First-principles data

According to RPBE on r2SCAN+rVV10 geometries, an orthorhombic (Pca2_1) Hf0.5Zr0.5O2(001) ferroelectric capacitor with W(110) electrodes at zero bias (8 cation planes thick, ordered alloy, bcc W strained to fit the film, single domain, polarization counted from cubic fluorite, with Sn in place of all the outermost cations at its top interface, at the bottom electrode) (remark: the same calculation in r2SCAN+rVV10 missed its lab check; an interface reacted; includes any change in the interface's bonding) has a change in electron barrier height on polarisation reversal (pointing away from the electrode minus towards it) of -0.28 eV.